Simulation summary

an isolated neutral Br–Ta atom pair (lowest-lying state found, classical elastic scattering, repulsive part of the interaction, vs. relative kinetic energy) was studied in scalar-relativistic Hartree-Fock (remark: not checked against measurements), where its transport cross section at 100 eV equals 5.04 Å², its transport cross section at 300 eV equals 3.16 Å², its transport cross section at 1000 eV equals 1.75 Å² and its transport cross section at 3000 eV equals 0.975 Å².

Within scalar-relativistic PBE0, an isolated neutral Te–Re atom pair (lowest-lying state found, classical elastic scattering, repulsive part of the interaction, vs. relative kinetic energy) (remark: not checked against measurements) is found to have a transport cross section at 100 eV of 5.75 Å², a transport cross section at 300 eV of 3.74 Å², a transport cross section at 1000 eV of 2.14 Å² and a transport cross section at 3000 eV of 1.20 Å².

an isolated pair of neutral La and Au atoms (lowest electronic state found, classical scattering by the repulsive part of the potential, by centre-of-mass energy) was studied in scalar-relativistic Hartree-Fock (remark: not checked against measurements), where its transport cross section at 100 eV equals 5.81 Å², its transport cross section at 300 eV equals 3.88 Å², its transport cross section at 1000 eV equals 2.31 Å² and its transport cross section at 3000 eV equals 1.30 Å².

an isolated neutral Cl–Kr atom pair (lowest-lying state found, classical elastic scattering, repulsive part of the interaction, vs. relative kinetic energy) was studied in scalar-relativistic Hartree-Fock (remark: not checked against measurements), where its transport cross section at 100 eV equals 4.17 Å², its transport cross section at 300 eV equals 2.42 Å², its transport cross section at 1000 eV equals 1.14 Å² and its transport cross section at 3000 eV equals 0.545 Å².

Within scalar-relativistic Hartree-Fock, an isolated neutral Si–Te atom pair (lowest-lying state found, classical elastic scattering, repulsive part of the interaction, vs. relative kinetic energy) (remark: not checked against measurements) is found to have a transport cross section at 100 eV of 4.24 Å², a transport cross section at 300 eV of 2.47 Å², a transport cross section at 1000 eV of 1.27 Å² and a transport cross section at 3000 eV of 0.600 Å².

Within scalar-relativistic LDA, an isolated neutral H–Ti atom pair (lowest-lying state found, classical elastic scattering, repulsive part of the interaction, vs. relative kinetic energy) (remark: not checked against measurements) is found to have a transport cross section at 100 eV of 0.791 Å², a transport cross section at 300 eV of 0.353 Å², a transport cross section at 1000 eV of 0.110 Å² and a transport cross section at 3000 eV of 0.0295 Å².

Within scalar-relativistic LDA, an isolated neutral I–Xe atom pair (lowest-lying state found, classical elastic scattering, repulsive part of the interaction, vs. relative kinetic energy) (remark: not checked against measurements) is found to have a transport cross section at 100 eV of 6.52 Å², a transport cross section at 300 eV of 4.00 Å², a transport cross section at 1000 eV of 2.18 Å² and a transport cross section at 3000 eV of 1.15 Å².

an isolated neutral Na–Cs atom pair (lowest-lying state found, classical elastic scattering, repulsive part of the interaction, vs. relative kinetic energy) was studied in scalar-relativistic Hartree-Fock (remark: not checked against measurements; the basis may hold a barely bound electron too tightly), where its transport cross section at 3000 eV equals 0.531 Å².

an isolated neutral O–Ru atom pair (lowest-lying state found, classical elastic scattering, repulsive part of the interaction, vs. relative kinetic energy) was studied in scalar-relativistic LDA (remark: not checked against measurements), where its transport cross section at 100 eV equals 2.41 Å², its transport cross section at 300 eV equals 1.53 Å², its transport cross section at 1000 eV equals 0.805 Å² and its transport cross section at 3000 eV equals 0.367 Å².

an isolated pair of neutral Rb and In atoms (lowest electronic state found, classical scattering by the repulsive part of the potential, by centre-of-mass energy) was studied in scalar-relativistic CCSD(T) (remark: not checked against measurements), where its transport cross section at 100 eV equals 5.21 Å², its transport cross section at 300 eV equals 3.20 Å², its transport cross section at 1000 eV equals 1.79 Å² and its transport cross section at 3000 eV equals 0.938 Å².

an isolated neutral B–Ba atom pair (lowest-lying state found, classical elastic scattering, repulsive part of the interaction, vs. relative kinetic energy) was studied in scalar-relativistic r²SCAN (remark: not checked against measurements), where its transport cross section at 100 eV equals 3.00 Å², its transport cross section at 300 eV equals 1.62 Å², its transport cross section at 1000 eV equals 0.735 Å² and its transport cross section at 3000 eV equals 0.309 Å².

an isolated pair of neutral Cl and Mo atoms (lowest electronic state found, classical scattering by the repulsive part of the potential, by centre-of-mass energy) was studied in scalar-relativistic ωB97M-V (remark: not checked against measurements), where its transport cross section at 100 eV equals 3.93 Å², its transport cross section at 300 eV equals 2.40 Å², its transport cross section at 1000 eV equals 1.22 Å² and its transport cross section at 3000 eV equals 0.587 Å².

an isolated neutral Zr–In atom pair (lowest-lying state found, classical elastic scattering, repulsive part of the interaction, vs. relative kinetic energy) was studied in scalar-relativistic PBE0 (remark: not checked against measurements), where its transport cross section at 100 eV equals 5.24 Å², its transport cross section at 300 eV equals 3.25 Å², its transport cross section at 1000 eV equals 1.83 Å² and its transport cross section at 3000 eV equals 0.981 Å².

an isolated neutral F–V atom pair (lowest-lying state found, classical elastic scattering, repulsive part of the interaction, vs. relative kinetic energy) was studied in scalar-relativistic MP2 (remark: not checked against measurements), where its transport cross section at 100 eV equals 2.15 Å², its transport cross section at 300 eV equals 1.24 Å² and its transport cross section at 1000 eV equals 0.616 Å².

Within scalar-relativistic CCSD(T), an isolated pair of neutral Y and Lu atoms (lowest electronic state found, classical scattering by the repulsive part of the potential, by centre-of-mass energy) (remark: not checked against measurements) is found to have a transport cross section at 100 eV of 5.01 Å², a transport cross section at 300 eV of 3.20 Å² and a transport cross section at 1000 eV of 1.81 Å².

Within scalar-relativistic ωB97M-V, an isolated neutral Br–Ag atom pair (lowest-lying state found, classical elastic scattering, repulsive part of the interaction, vs. relative kinetic energy) (remark: not checked against measurements) is found to have a transport cross section at 100 eV of 4.58 Å², a transport cross section at 300 eV of 2.98 Å², a transport cross section at 1000 eV of 1.68 Å² and a transport cross section at 3000 eV of 0.876 Å².

Within scalar-relativistic PBE0, an isolated neutral Ge–In atom pair (lowest-lying state found, classical elastic scattering, repulsive part of the interaction, vs. relative kinetic energy) (remark: not checked against measurements) is found to have a transport cross section at 100 eV of 4.50 Å², a transport cross section at 300 eV of 2.91 Å² and a transport cross section at 1000 eV of 1.61 Å².

Within scalar-relativistic r²SCAN, an isolated neutral P–Au atom pair (lowest-lying state found, classical elastic scattering, repulsive part of the interaction, vs. relative kinetic energy) (remark: not checked against measurements) is found to have a transport cross section at 100 eV of 4.02 Å², a transport cross section at 300 eV of 2.57 Å², a transport cross section at 1000 eV of 1.37 Å² and a transport cross section at 3000 eV of 0.697 Å².

an isolated neutral Sb–Lu atom pair (lowest-lying state found, classical elastic scattering, repulsive part of the interaction, vs. relative kinetic energy) was studied in scalar-relativistic LDA (remark: not checked against measurements), where its transport cross section at 100 eV equals 5.51 Å², its transport cross section at 300 eV equals 3.54 Å², its transport cross section at 1000 eV equals 2.02 Å² and its transport cross section at 3000 eV equals 1.14 Å².

Within scalar-relativistic LDA, an isolated neutral S–Fe atom pair (lowest-lying state found, classical elastic scattering, repulsive part of the interaction, vs. relative kinetic energy) (remark: not checked against measurements) is found to have a transport cross section at 100 eV of 2.83 Å², a transport cross section at 300 eV of 1.76 Å², a transport cross section at 1000 eV of 0.896 Å² and a transport cross section at 3000 eV of 0.418 Å².

Within scalar-relativistic PBE0, an isolated neutral Se–Zr atom pair (lowest-lying state found, classical elastic scattering, repulsive part of the interaction, vs. relative kinetic energy) (remark: not checked against measurements) is found to have a transport cross section at 100 eV of 4.66 Å², a transport cross section at 300 eV of 2.86 Å², a transport cross section at 1000 eV of 1.50 Å² and a transport cross section at 3000 eV of 0.802 Å².

an isolated neutral B–Cl atom pair (lowest-lying state found, classical elastic scattering, repulsive part of the interaction, vs. relative kinetic energy) was studied in scalar-relativistic ωB97M-V (remark: not checked against measurements), where its transport cross section at 100 eV equals 1.96 Å², its transport cross section at 300 eV equals 0.961 Å², its transport cross section at 1000 eV equals 0.379 Å² and its transport cross section at 3000 eV equals 0.137 Å².

Within scalar-relativistic PBE0, an isolated neutral Cr–Cu atom pair (lowest-lying state found, classical elastic scattering, repulsive part of the interaction, vs. relative kinetic energy) (remark: not checked against measurements) is found to have a transport cross section at 100 eV of 3.25 Å², a transport cross section at 300 eV of 1.97 Å², a transport cross section at 1000 eV of 1.05 Å² and a transport cross section at 3000 eV of 0.551 Å².

an isolated neutral Nb–Te atom pair (lowest-lying state found, classical elastic scattering, repulsive part of the interaction, vs. relative kinetic energy) was studied in scalar-relativistic PBE0 (remark: not checked against measurements), where its transport cross section at 100 eV equals 5.59 Å², its transport cross section at 300 eV equals 3.48 Å², its transport cross section at 1000 eV equals 1.90 Å² and its transport cross section at 3000 eV equals 1.03 Å².

Within scalar-relativistic ωB97M-V, an isolated neutral Na–Sr atom pair (lowest-lying state found, classical elastic scattering, repulsive part of the interaction, vs. relative kinetic energy) (remark: not checked against measurements) is found to have a transport cross section at 100 eV of 3.50 Å², a transport cross section at 300 eV of 1.90 Å², a transport cross section at 1000 eV of 0.936 Å² and a transport cross section at 3000 eV of 0.423 Å².

an isolated pair of neutral C and Ag atoms (lowest electronic state found, classical scattering by the repulsive part of the potential, by centre-of-mass energy) was studied in scalar-relativistic PBE0 (remark: not checked against measurements), where its transport cross section at 100 eV equals 2.45 Å², its transport cross section at 300 eV equals 1.47 Å², its transport cross section at 1000 eV equals 0.720 Å² and its transport cross section at 3000 eV equals 0.315 Å².

Within scalar-relativistic Hartree-Fock, an isolated pair of neutral K and Au atoms (lowest electronic state found, classical scattering by the repulsive part of the potential, by centre-of-mass energy) (remark: not checked against measurements) is found to have a transport cross section at 100 eV of 4.50 Å², a transport cross section at 300 eV of 2.77 Å², a transport cross section at 1000 eV of 1.53 Å² and a transport cross section at 3000 eV of 0.795 Å².

an isolated neutral Mg–W atom pair (lowest-lying state found, classical elastic scattering, repulsive part of the interaction, vs. relative kinetic energy) was studied in scalar-relativistic CCSD(T) (remark: not checked against measurements), where its transport cross section at 100 eV equals 3.85 Å².

an isolated neutral H–Pb atom pair (lowest-lying state found, classical elastic scattering, repulsive part of the interaction, vs. relative kinetic energy) was studied in scalar-relativistic LDA (remark: not checked against measurements), where its transport cross section at 100 eV equals 1.29 Å², its transport cross section at 300 eV equals 0.634 Å², its transport cross section at 1000 eV equals 0.246 Å² and its transport cross section at 3000 eV equals 0.0897 Å².

an isolated neutral Fe–Te atom pair (lowest-lying state found, classical elastic scattering, repulsive part of the interaction, vs. relative kinetic energy) was studied in scalar-relativistic MP2 (remark: not checked against measurements; less sure, as one determinant describes the pair poorly), where its transport cross section at 100 eV equals 4.39 Å², its transport cross section at 300 eV equals 2.79 Å², its transport cross section at 1000 eV equals 1.50 Å² and its transport cross section at 3000 eV equals 0.792 Å².

an isolated neutral Li–Mo atom pair (lowest-lying state found, classical elastic scattering, repulsive part of the interaction, vs. relative kinetic energy) was studied in scalar-relativistic MP2 (remark: not checked against measurements; less sure, as one determinant describes the pair poorly), where its transport cross section at 100 eV equals 1.97 Å², its transport cross section at 300 eV equals 1.02 Å², its transport cross section at 1000 eV equals 0.441 Å² and its transport cross section at 3000 eV equals 0.167 Å².

Within scalar-relativistic r²SCAN, an isolated neutral Sc–La atom pair (lowest-lying state found, classical elastic scattering, repulsive part of the interaction, vs. relative kinetic energy) (remark: not checked against measurements) is found to have a transport cross section at 100 eV of 4.64 Å², a transport cross section at 300 eV of 2.84 Å², a transport cross section at 1000 eV of 1.46 Å² and a transport cross section at 3000 eV of 0.753 Å².